First-principles data

## Ta4CN2 in I-4m2, tetragonal
PET-OMat-S (machine-learned potential) results
bulk elastic modulus: 305 GPa

## K2La2BiSb in Imm2, orthorhombic, 1 + 1 superlattice
MACE-MPA-0 (machine-learned potential) results
bulk elastic modulus: 31 GPa

## BaSrTiRuO6 in P4/mmm, 2 + 2 superlattice
SevenNet-0 (machine-learned potential) results
bulk elastic modulus: 152 GPa

## VGeSi in F222, orthorhombic
SevenNet-l3i5 (machine-learned potential) results
bulk elastic modulus: 172 GPa

## MoWSi4 in Pmmn, orthorhombic, 2 + 2 superlattice
PET-OMAD-S (machine-learned potential) results
bulk elastic modulus: 208 GPa

## Co3Ag in P63/mmc, hexagonal
PET-OMat-S (machine-learned potential) results
bulk elastic modulus: 146 GPa

## Hg4TeSSe2 in P3m1, trigonal, 1 + 1 superlattice
PBE results
bulk elastic modulus: 40 GPa

## Ga2SbAs in P-4m2, tetragonal, 3 + 3 superlattice
PBE results
remark: doubtful: the k-mesh, or the interpolation on it, may be too coarse
bulk elastic modulus: 52 GPa

## Ta2Mo2CN in P2/m, monoclinic
PET-MAD-S 1.6 (machine-learned potential) results
bulk elastic modulus: 262 GPa

## HfWN2 in P-6m2, hexagonal
PET-MAD-S 1.6 (machine-learned potential) results
bulk elastic modulus: 285 GPa

## In2Al2AsPSb2 in Pmm2, orthorhombic, 1 + 1 superlattice
PET-MAD-S 1.6 (machine-learned potential) results
bulk elastic modulus: 56 GPa

## NaLiTaNbO6 in R3, rhombohedral, 1 + 1 superlattice
MACE-MPA-0 (machine-learned potential) results
bulk elastic modulus: 98 GPa

## lithium gallium selenide (LiGaSe2) in P-3m1, trigonal
PET-OMAD-S+D3(BJ) (machine-learned potential) results
bulk elastic modulus: 55 GPa

## YCu2SiGe in I4mm, tetragonal
SevenNet-l3i5 (machine-learned potential) results
bulk elastic modulus: 106 GPa

## CoNiSi2Ge2 in P4mm, tetragonal, 1 + 1 superlattice
PET-OMat-S (machine-learned potential) results
bulk elastic modulus: 132 GPa

## Zn2C2Co3Ni3 in R-3m, 1 + 1 superlattice
SevenNet-0 (machine-learned potential) results
bulk elastic modulus: 200 GPa